Simulation summary

| Compound | Space group | Theory | Result |
|---|---|---|---|
| monoclinic ordered LaHf$_{0.5}$Zr$_{0.5}$P$_{2}$ | #10 | r²SCAN | Zr quadrupolar coupling constant C$_{Q}$ (absolute value) 7.72 MHz; highest ν$_{NQR}$(Zr) 2.32 MHz |
| monoclinic aluminum bromide (AlBr$_{3}$) | #12 | HSE06 | calculated minimum vertical gap between the valence and conduction bands 4.89 eV; calculated SOC-corrected band gap 4.74 eV |
| orthorhombic ordered Rb$_{2}$AuSb$_{0.5}$P$_{0.5}$ | #38 | r2SCAN+rVV10 | slope of E$_{g}$ versus pressure -42.8 meV/GPa; calculated slope of E$_{g}$ versus the natural logarithm of volume 0.86 eV; calculated hydrostatic deformation potential of the lowest direct gap (dE/d ln V) 0.86 eV; K 20.1 GPa |
| rhombohedral Y$_{3}$Fe$_{2}$Ni$_{7}$ | #166 | r²SCAN | electron occupation of the 4d subshell per yttrium atom 2.3; normalized first moment of the occupied Y 4d projected density of states about E$_{F}$ -2.57 eV; electron occupation of the 3d subshell per iron atom 6.6; normalized first moment of the occupied Fe 3d projected density of states about E$_{F}$ -3.27 eV; electron occupation of the 3d subshell per nickel atom 8.8; normalized first moment of the occupied Ni 3d projected density of states about E$_{F}$ -2.10 eV |
| orthorhombic LiNb$_{4}$O$_{6}$ | #47 | r²SCAN | interband contribution to ε$_{2}$ at 0.5 eV 4.4; interband contribution to ε$_{2}$ at 0.75 eV 4.6; interband contribution to ε$_{2}$ at 1 eV 7.3; interband contribution to ε$_{2}$ at 1.25 eV 7.2; interband contribution to ε$_{2}$ at 1.5 eV 8.4; interband contribution to ε$_{2}$ at 2 eV 13 |
| rhombohedral CaGdO$_{2}$ | #166 | HSE06 | calculated E$_{g}$ 0.00 eV |
| monoclinic K$_{4}$ReO$_{4}$ | #12 | r²SCAN | energy above the convex hull 32 meV per atom; cohesive energy per atom 4.09 eV/atom; mass density 3.85 g/cm^3; energy of formation including the spin-orbit interaction -1.604 eV/atom |
| orthorhombic RbSiH$_{5}$ | #46 | r²SCAN | n-type DOS effective mass 0.49 mₑ; effective conduction band density of states (300 K) 8.5e+18 per cm³; energy offset of the second conduction band from the first 1.91 eV; effective mass of a hole (m*$_{h}$) 1.3 mₑ; hole DOS effective mass 2.1 mₑ; effective density of states at the valence band edge at 300 K 7.4e+19 per cm³ |